| formula | system | functional | density of states within about 0.2 eV of the Fermi level [states/eV per atom] |
|---|---|---|---|
| TiPd | (100) film, about 11 Å thick, with Pt for the outermost Pd | hybrid DFT (HSE06) | 0.659 |